2H-zinc sulfide, -0.5% strain applied along the [0001] axis | DFT-PBE | lattice constant a: 3.851 Å | lattice constant c: 6.276 Å | density: 4.015 g/cm³ | mean distance to the nearest neighbour: 2.356 Å | shortest distance from Zn to its first shell of neighbours: 2.356 Å | longest distance from Zn to its first shell of neighbours: 2.357 Å; vs expt.: unstrained ZnS (wurtzite 2H, P63mc): a = 3.82, c = 6.26 Å (synthetic), density = 4.09 g/cm³ (X-ray density)
Ruddlesden-Popper strontium orthotitanate (space group No. 139), under 2 GPa pressure | DFT (r2SCAN) | lattice constant a: 3.876 Å | lattice constant c: 12.55 Å | density: 5.055 g/cm³ | mean distance to the nearest neighbour: 2.102 Å | shortest distance from O to its first shell of neighbours: 1.938 Å | longest distance from O to its first shell of neighbours: 1.988 Å; vs expt.: Sr2TiO4 (I4/mmm) at ambient pressure: density = 4.7 g/cm³; Sr2TiO4 (K2MgF4 type, I4/mmm) at ambient pressure: a = 3.884, c = 12.6 Å
Dy2Co7BC2 (space group No. 191) | DFT-PBE | lattice constant a: 4.975 Å | lattice constant c: 12.65 Å
VFe2NiP2 (space group No. 26) | DFT-PBE | lattice constant a: 3.404 Å | lattice constant b: 6.965 Å | lattice constant c: 5.997 Å